Calculated properties

Q: What does r2SCAN+rVV10 give for the band of the bend of OH bonded to Si (2 modes per cell) at the reacting site after the step O-H* + Si(nPr)Cl3 → O-Si(nPr)Cl2* + HCl on alpha-cristobalite SiO2 (101) surface carrying 4.9 × 10¹⁴ single silanols/cm² (slab model with a cell area of 1.6 nm²) (remark: such values missed their lab check in r2SCAN+rVV10; the product may have lower forms; less sure, as it couples to atoms that were held)?
A: The harmonic wavenumber (intensity-weighted mean) is 859 cm-1 and the harmonic wavenumber with D in place of H is 634 cm-1.

Q: What does r2SCAN+rVV10 give for the band of the Si-H stretch of SiH bonded to three Si (2 modes per cell) at the reacting site before the step SiH3* → SiH* + H2(g) (at two bonded surface atoms (Si-SiH3 and Si-H)) on otherwise hydrogen-terminated Si(110) surface (slab model with a cell area of 1.3 nm²)?
A: The harmonic wavenumber (intensity-weighted mean) is 2150 cm-1, the anharmonic wavenumber (Morse estimate) is 2070 cm-1 and the harmonic wavenumber with D in place of H is 1546 cm-1.